First-principles data

BeP4Si2Zn [I-4], Sb_{Zn}, substituted fraction x = 1/4; DFT (PBEsol); substitution energy: 3.30 eV
Ba3Ge2In2 [Immm]; PET-MAD-S 1.6 (machine-learned potential) (remark: without LO-TO splitting); highest-frequency Γ mode without LO–TO splitting: 180 1/cm
CaYAgAl [F-43m]; r2SCAN meta-GGA; enthalpy of formation: -0.32 eV/atom
Nb5Se4 [I4/m]; WC; electronic DOS in a window of about ±0.4 eV centered on the Fermi energy: 0.566 states/eV per atom
ZrSe3 [P21/m], sheet, 1 layer; r2SCAN+D3(BJ); average nearest-neighbor distance: 2.539 Å; thickness excluding van der Waals radii: 6.212 Å; a-axis lattice constant: 3.760 Å; cell length b: 5.443 Å
Cl5FeTl3 [Fmmm]; MS1; maximum local spin moment: 3.500 μ_B
Pd2Al [Pnma], Ga substituting for Pd (site 2 of 2), 1 in 16; r2SCAN meta-GGA; a-axis lattice constant: 5.470 Å; cell length b: 4.019 Å; unit-cell edge length c: 7.870 Å; mean distance between the dopant and its 13 nearest neighbours: 2.791 Å; change in average atomic volume: 0.567 %
Hf2Se6Ta [R-3], nanosheet, 2 layers thick; rVV10; cleavage energy E_cl: 0.45 J m-2
C3Nb2TaTi [R3m], (11-20) surface, 7.8 Å thick film; DFT (PBEsol); electronic DOS in a window of about ±0.2 eV centered on the Fermi energy: 0.628 states/eV per atom
I6Na2Tc [R-3], Br_{I}, substituted fraction x = 1/24; r2SCAN+rVV10; a-axis lattice constant: 7.482 Å; unit-cell edge length c: 18.79 Å; mean distance between the dopant and its 3 nearest neighbours: 2.791 Å; change in average atomic volume: -0.807 %
orthorhombic B2Ru; GAM (remark: doubtful: it includes the strain energy of another functional's geometry); enthalpy of formation: -0.29 eV/atom
Co2FeSi [Fm-3m], Sb substituting for Si, 1 in 8; DFT-LDA (remark: doubtful); spin polarisation in the vicinity of the Fermi level: -64.95 %
Ta8VMo [Cm]; DFT (PBEsol); electronic DOS in a window of about ±0.4 eV centered on the Fermi energy: 1.233 states/eV per atom; mixing energy relative to V9Mo and Ta9Mo in the C2/m structure: 16.84 meV/atom
BaCd2 [Imma], (110) surface, 11.0 Å thick film; r2SCAN meta-GGA; specific surface energy: 0.62 J m-2
CHf4N4Ti [I4/m], O_{N}, substituted fraction x = 1/16; r2SCAN meta-GGA; substitution energy: -1.29 eV
BaGa2Se6Si [P1], neutral Si_{Se} (site 4 of 6), 30-atom simulation cell; r2SCAN meta-GGA; average outward relaxation of the first-neighbor shell around the defect: -0.108 Å; maximum host-atom displacement: 0.275 Å